{"formula": "Rb4NaGeO3(NH)(NH2)", "sg": "C2/c", "xc": "r2SCAN meta-GGA", "ρ [g cm⁻³]": 3.61, "signed distance to the hull of all other phases (positive above) [meV atom⁻¹]": 11, "cohesive energy Ec [eV/atom]": 3.42}
{"formula": "HfVZn2", "sg": "P-4m2", "xc": "r2SCAN meta-GGA", "ρ [g cm⁻³]": 9.56, "signed distance to the hull of all other phases (positive above) [meV atom⁻¹]": 47, "cohesive energy Ec [eV/atom]": 3.66, "total density of states (TDOS) at EF [per eV per atom]": 0.63}